Simulation summary

Formula; Symmetry; Case; Functional; Remark; Result
gas-phase dissociative electron attachment e⁻ + PdCp(NH2) → PdCp + NH2⁻; -; -; ωB97M-V//ωB97X-D3(BJ); "not checked against measurements; a structure keeps a stray imaginary mode"; thermochemical threshold energy at 0 K 1.40 eV
fluorinated monoclinic ZrO2(-111) surface at a F coverage of 18.0 nm⁻²; -; reaction Zr* + 4 F* + 3 HCOOH(g) → Zr vacancy + ZrF(HCOO)3(g) + 3 HF(g) at a top Zr atom (originally bonded to already come out onto the surface, 6.4 Å from its site, and has 6 F), with surface reconstruction, 1.33 nm² surface cell; rev-vdW-DF2//r2SCAN+rVV10; "r2SCAN+rVV10 missed its lab check on which materials etch; the surface has many rebuilt forms, and lower ones may exist; the surface is metastable, as it has a lower form"; overall reaction energy per atom removed 2.73 eV
the aqueous cleavage of the Si-Si bond of SiH3-SiH3 (a cluster model of silicon) by water (helped by NH3); -; 3 further explicit waters, etchant at 1 mol/L, associative path; PBE0-D3(BJ)/SMD//B3LYP-D4; this method missed its lab check; "Gibbs energy of the reactant complex relative to the separated reactants (25 °C) 27.9 kJ/mol; Gibbs energy of the first transition state relative to the separated reactants (Si-O forms and H transfer, 25 °C) 71.9 kJ/mol; Gibbs energy of the first intermediate relative to the separated reactants (adduct, 25 °C) 66.7 kJ/mol; Gibbs energy of the second transition state relative to the separated reactants (Si-Si breaks, 25 °C) 82.0 kJ/mol; Gibbs energy of the second intermediate relative to the separated reactants (with the bond broken and a new group on the center, 25 °C) 63.9 kJ/mol; Gibbs energy of the third transition state relative to the separated reactants (H transfer, 25 °C) 60.9 kJ/mol"
clean (110) facet of W; -; full inhibitor layer of hexafluoroacetylacetone (enol) (bound by Hhfac → C5HO2F6* + ½ H2), 2.0 molecules per nm² in a 1.48 nm² surface cell; optB88-vdW//r2SCAN+rVV10; r2SCAN+rVV10 missed its lab check on layers' densities and losses; "mean reaction energy per molecule -3.83 eV; reaction energy of putting back the most weakly held molecule -3.83 eV"
gas-phase dissociative ionization e⁻ + SbH2(OMe) → SbH(OMe) + H⁺ + 2 e⁻; -; -; ωB97M-V//ωB97X-D3(BJ); not checked against measurements; thermochemical threshold energy at 0 K 16.18 eV
amorphous In-Ga-Zn oxide (In:Ga:Zn = 5:1:6); -; "O atom (bonded to 1 In and 3 Zn; 3.25 Å from the defect) at an O vacancy (charge 0; the missing O was bonded to 2 In and 2 Zn; nearest metals In at 1.4 Å, Zn at 2.2 Å, Zn at 2.6 Å, Zn at 2.6 Å and In at 2.7 Å)"; HSE06 on r2SCAN geometries; "such values missed their lab check; a learned potential made the glass"; quadrupole coupling C_Q of ¹⁷O 3.20 MHz
gas-phase dissociative ionization e⁻ + InH3(OMe2) → InH2(OMe2)⁺ + H + 2 e⁻; -; -; CCSD(T)//ωB97X-D3(BJ); not checked against measurements; thermochemical threshold energy at 0 K 8.69 eV
amorphous In-Ga-Zn oxide (In:Ga:Zn = 2:3:1); -; "O atom (neighbours Ga at 1.85 Å (which has 5 O), Zn at 2.11 Å (4 O), In at 2.14 Å (4 O), Zn at 2.16 Å (4 O); 3.32 Å from the defect) at an O vacancy (charge +1; the missing O was bonded to 1 In, 1 Ga and 1 Zn; nearest metals In at 1.9 Å, Zn at 2.3 Å, Ga at 2.6 Å, In at 3.0 Å and In at 3.2 Å)"; LAK on r2SCAN geometries; "not checked against measurements; a learned potential made the glass; this form is never the stable one in HSE06"; "isotropic ¹⁷O hyperfine coupling -33.1 MHz; principal ¹⁷O hyperfine value (smallest in size) -24.2 MHz; principal ¹⁷O hyperfine value (middle in size) -24.3 MHz; principal ¹⁷O hyperfine value (largest in size) -50.6 MHz"
rutile-based superlattice of TiO2 and ZrO2 layered parallel to the (001) plane; -; layers alternately 2 and 1 cation planes thick, unstressed C2/c cell, parent rutile coordinate system with a ≤ b; r2SCAN+rVV10; "this method missed its lab check; the rutile cell can't hold a distortion that may lower it; its symmetry isn't settled; undoped rutile TiO2 comes out much too soft"; "soft-mode frequency along a 6 cm-1; soft-mode frequency along b 6 cm-1; soft-mode frequency along c 183 cm-1; soft-mode share of the ionic permittivity along a 0.16; soft-mode share of the ionic permittivity along b 0.16; soft-mode share of the ionic permittivity along c 0.75"
the aqueous equilibrium [MgF(H2O)5]⁺ ⇌ [MgF(OH)(H2O)4] + H⁺; -; -; PBE0-D3(BJ)/SMD//B3LYP-D4 with 12 explicit outer waters; "the same calculation in ωB97M-V/SMD missed its lab check; the method's mean absolute error on like measurements is 2.2 log units"; pKa at 25 °C 7.8
Rh + Ag system (two neutral atoms in free space); -; lowest electronic state obtained, classical binary collision, repulsive part of the potential only, energy in the centre-of-mass frame; scalar-relativistic MP2; not checked against measurements; "momentum-transfer cross section (at 100 eV) 4.94 Å²; momentum-transfer cross section (at 300 eV) 3.19 Å²; momentum-transfer cross section (at 1000 eV) 1.84 Å²; momentum-transfer cross section (at 3000 eV) 1.02 Å²"
breaking of the germanium-hydrogen bond in GeH(SiH3)(OH)-H (a molecular model of SiGe) by the F⁻ ion in water; -; 3 added explicit waters, c(etchant) = 1 mol/L, associative path instead of the lowest path located; DLPNO-CCSD(T)/CBS//B3LYP-D4 plus ωB97M-V/SMD solvation; "this method missed its lab check; rough, as a constrained structure stands in for a saddle; ωB97M-V's barriers for Ge and SiGe are far above those from measured etch rates"; Gibbs energy barrier at 25 °C (largest rise from the reactants or any minimum reached first) 164.3 kJ/mol
amorphous SiO2 with 4.1 OH per nm²; -; "reaction O-H* + ZrCl4 → O-ZrCl3* + HCl at a full inhibitor layer of (dimethylamino)trimethylsilane (bound by SiMe3(NMe2) + H* → SiC3H9* + C2H7N; 2.8 per nm²), less one molecule per cell,, 1.45 nm² cell"; r2SCAN+rVV10; "not checked against measurements; one patch of a glass that a learned potential made; the slab has a lower form"; "transition-state energy (relative to the separated reactants) -0.24 eV; activation barrier (from the adsorbed state) 0.69 eV; shift of the transition-state energy by the inhibitor (inhibited less uninhibited surface, each at its best site) 0.46 eV; reaction energy (from the separated reactants to the adsorbed products) -0.54 eV; reaction energy (from the separated reactants to the separated products) -0.02 eV"
non-crystalline In-Ga oxide of metal composition In:Ga = 3:1; -; "Ga atom (bonded to 4 O; 3.46 Å from the defect) at an O vacancy (charge 0; the missing O was bonded to 1 In and 2 Ga; nearest metals Ga at 1.5 Å, In at 1.9 Å, Ga at 2.4 Å, Ga at 2.7 Å and Ga at 3.5 Å)"; r2SCAN; "not checked against measurements; a learned potential made the glass; with the core hole its sign may differ"; "initial-state Ga 1s binding-energy shift (relative to its element's mean in the defect-free film) 0.06 eV; initial-state Ga 1s binding-energy shift (relative to the same atom without the defect) -0.03 eV"
the aqueous equilibrium [Cd(C3H4N2)(H2O)5]²⁺ ⇌ [Cd(C3H4N2)(OH)(H2O)4]⁺ + H⁺; -; ligand, in any protonation state: imidazole; r2SCAN-D4/SMD//B3LYP-D4 with no outer waters and a literature proton hydration energy; "the same calculation in ωB97M-V/SMD missed its lab check; the method's mean absolute error on like measurements is 4.0 log units"; pKa at 25 °C 10.8
HF on unpassivated MgO(100); -; coverage 0.71 per nm², reacted: split into F (on Mg) and H (on O), 1 F-H bond opened; r2SCAN+rVV10; -; nonlocal dispersion term of the adsorption energy -0.07 eV
bond-breaking step CH3CHCH2* → CH2CHCH2* + hydrogen adatom on rhodium (111) with a preadsorbed CH3C density of 4.0 nm⁻²; -; in-plane cell area 1.01 nm²; rev-vdW-DF2; not checked against measurements; reaction energy (each species adsorbed separately) -0.47 eV
wurtzite AlN; -; molybdenum incorporated on the aluminum sublattice (MoAl), +1 charge state with 2 unpaired e⁻; PBEsol (partly with r2SCAN force constants) + T-matrix; "not checked against measurements; the defect's scattering is probably a little low; a weak resonance can come from the cell's size; leaves out scattering by the defect's spin or reorientation"; resonant phonon-scattering frequency 3.0 THz
C1 Si1; F-43m, no. 216; recoiling C atom, PKA bonded to 4 Si, 184-atom supercell, T = 0 K, recoil about 3° off [-1-1-1] and 3° from the direction to a bonded neighbor, impact parameter 0.1 Å with the Si atom 1.9 Å ahead, single trajectory at a PKA energy of 46.9 eV; r2SCAN molecular dynamics; -; "potential energy over the perfect crystal's (at 2.46 fs) 12.32 eV; potential energy over the perfect crystal's (at 3.31 fs) 25.58 eV; potential energy over the perfect crystal's (at 4.78 fs) 33.29 eV; potential energy over the perfect crystal's (at 7.37 fs) 6.97 eV; potential energy over the perfect crystal's (at 11.27 fs) 6.77 eV; potential energy over the perfect crystal's (at 15.88 fs) 13.46 eV"
WCl5⁺ + Cl dissociation pathway of isolated WCl6⁺; -; -; ωB97M-V//ωB97X-D3(BJ); not checked against measurements; dissociation energy at 0 K 0.52 eV
bare monoclinic HfO2(-111); -; "N atom (in C9H24HfN3; bonded to 2 C and Hf) of the adsorbed product of the step Hf(NEtMe)4 → Hf(NEtMe)3* + NEtMe*, coverage 0.76 per nm²"; HSE06 ΔSCF on r2SCAN+rVV10 geometries; "not checked against measurements; the product may have lower forms"; core-level N 1s binding-energy shift (relative to N bonded to 2 C and Hf in gaseous Hf(NEtMe)4) 0.11 eV
aqueous species MnCl3(OH)²⁻; -; tetrahedral, sextet; ωB97M-V/SMD//B3LYP-D4 with 12 explicit outer waters; -; total intrinsic atomic orbital charge on the outer waters -0.50 e
gas-phase dissociative electron attachment e⁻ + Al(SiMe3)Cl2 → Al(SiMe3)Cl + Cl⁻; -; -; B2GP-PLYP-D3(BJ)//ωB97X-D3(BJ); not checked against measurements; thermochemical threshold energy at 0 K 1.45 eV
O dangling bond (back-bonded to two Al atoms) with added H near the amorphous Al2O3/monolayer MoS2 interface; -; 2.0 Å from interface 2 on the amorphous Al2O3 side; r2SCAN+rVV10; "one site in one model; shallow levels aren't counted; a lower structure may be missing; a lower state of another sort isn't counted"; stable charge across the gap of monolayer MoS2 0.00 e